At the r²SCAN level, AuGeSiP₃ in Cm (remark: without LO-TO splitting) shows a top optical phonon of 491 cm-1.